formula; system; theory; remark; lg(r_net / s⁻¹) per site, competing pathways excluded, T = 150 °C; lg(r_net / s⁻¹) per site, competing pathways excluded, T = 250 °C; lg(r_net / s⁻¹) per site, competing pathways excluded, T = 350 °C; lg(r_net / s⁻¹) per site, competing pathways excluded, T = 450 °C
amorphous SiO2 with a methylated surface, used as a model of SiOCH, having 2.8 Si-CH3 and 1.4 OH per square nanometer; reaction OH* + OctPO3H2 → C8H18O3P* + H2O (OctPO3H2 = octylphosphonic acid), 2.90 nm² supercell, gas pressure 10 Pa; transition-state theory on rev-vdW-DF2//r²SCAN+rVV10; "this method missed its lab check on sticking probabilities; one patch of a glass that a learned potential made; the slab may have a lower form"; 0.8; -0.3; -1.1; -1.7